DFT results

monoclinic C3H10NO3P in P21, #4 | r²SCAN+rVV10 | electron mass (at 2° from [10−1]): 0.91 m_e | electron mass (at 5° from [101]): 1.1 m_e | electron mass (along b): 1.6 m_e
monoclinic Zr6ON5 in C2/m, #12 | r2SCAN | mean Bader charge (Zr): 1.92 e | mean Bader charge (O): -1.53 e | mean Bader charge (N): -2.00 e
monoclinic Au4In in P21/c, #14 | r2SCAN | mean Bader charge (Au): -0.21 e | mean Bader charge (In): 0.85 e
monoclinic SrTiV2O8 in C2/c, #15 | r2SCAN | calculated band gap: 2.84 eV
hexagonal Ca2CuAuP2 in P-6m2, #187 | r2SCAN | interband ε2 (0.5 eV): 7.3 | interband ε2 (0.75 eV): 3.0 | interband ε2 (1 eV): 3.2 | interband ε2 (1.25 eV): 2.7 | interband ε2 (1.5 eV): 2.5 | interband ε2 (2 eV): 15
tetragonal LiAgHgI4 in I-4, #82 | r²SCAN+rVV10 | elastic constant (C11): 21.2 GPa | elastic constant (C12): 16.3 GPa | elastic constant (C13): 14.3 GPa | elastic constant (C33): 20.7 GPa | elastic constant (C44): 8.2 GPa | elastic constant (C66): 9.4 GPa
triclinic Sr4CoMn2O9 in P1, #1 | r²SCAN+U | net moment: 0.06 μB per atom
PbCeBr6 in R-3 | HSE06 | calculated band gap: 1.99 eV